Within RPBE//rev-vdW-DF2, the bond-breaking step that turns adsorbed C2H5 into adsorbed CH3CH plus hydrogen adatom on Co/Si-terminated CoSi2(110) (remark: not checked against measurements) is found to have a reaction energy with each species adsorbed separately of 0.07 eV. An O atom (bonded to 4 Zn; 2.78 Å from the defect) at interstitial H (charge -1; as H on metal; nearest metals Zn at 1.7 Å, Zn at 1.7 Å, Zn at 2.8 Å, Ga at 2.8 Å and Zn at 3.1 Å) in amorphous Ga-Zn oxide (Ga:Zn = 1:2) was studied in r²SCAN (remark: such values missed their lab check; a learned potential made the glass; usually not the lowest form at this charge), where its ¹⁷O quadrupolar coupling constant C_Q equals 2.94 MHz and its quadrupolar asymmetry parameter η_Q equals 0.62.